First-principles data

crystal, space group, functional, result
orthorhombic CaTi4N6 (calcium titanium nitride), Cmcm, r2SCAN, second-order elastic constant C44 135 GPa; second-order elastic constant C55 122 GPa; second-order elastic constant C66 139 GPa
Ag5F, Cm, r2SCAN, second-order elastic constant C11 121 GPa; second-order elastic constant C12 74.2 GPa; second-order elastic constant C13 82.0 GPa; second-order elastic constant C22 138 GPa; second-order elastic constant C23 61.7 GPa; second-order elastic constant C33 120 GPa
monoclinic Ba-In-Sn compound Ba8InSn2, C2/m, r2SCAN, second-order elastic constant C11 27.0 GPa; second-order elastic constant C12 11.1 GPa; second-order elastic constant C13 9.3 GPa; second-order elastic constant C22 34.0 GPa; second-order elastic constant C23 11.8 GPa; second-order elastic constant C33 24.6 GPa
monoclinic Ba2CaAl2As4 (barium calcium aluminum arsenide), C2/m, r2SCAN+rVV10, second-order elastic constant C44 22.1 GPa; second-order elastic constant C55 26.8 GPa; second-order elastic constant C66 31.8 GPa; second-order elastic constant C15 1.0 GPa; second-order elastic constant C25 -0.3 GPa; second-order elastic constant C35 6.9 GPa
monoclinic BiScSe3 (bismuth scandium selenide), P21/m, r2SCAN+rVV10, second-order elastic constant C11 71.3 GPa; second-order elastic constant C12 25.4 GPa; second-order elastic constant C13 25.2 GPa; second-order elastic constant C22 87.9 GPa; second-order elastic constant C23 21.9 GPa; second-order elastic constant C33 66.3 GPa
monoclinic Sc-Pd-Au compound ScPd2Au6, C2/m, r2SCAN, second-order elastic constant C46 -1.2 GPa
triclinic YZr9O20 (yttrium zirconium oxide), P1, r2SCAN, second-order elastic constant C24 38.7 GPa; second-order elastic constant C25 -20.7 GPa; second-order elastic constant C26 -63.8 GPa; second-order elastic constant C34 1.7 GPa; second-order elastic constant C35 69.5 GPa; second-order elastic constant C36 -20.8 GPa
Cu2Ga2Te3S, C2, r2SCAN+rVV10, second-order elastic constant C11 103 GPa; second-order elastic constant C12 50.3 GPa; second-order elastic constant C13 37.5 GPa; second-order elastic constant C22 89.1 GPa; second-order elastic constant C23 51.3 GPa; second-order elastic constant C33 103 GPa